Calculated properties

crystal	symmetry	system	method	binding energy of one added H atom [eV]	volume that one added H atom takes up [Å³]	change of the cell's net moment with one H atom added [μB]	net moment lost on adding one H atom [μB]
Ni8Ru	I4/mmm	interstitial H	DFT-r2SCAN	-0.21	2.0	-0.39	0.39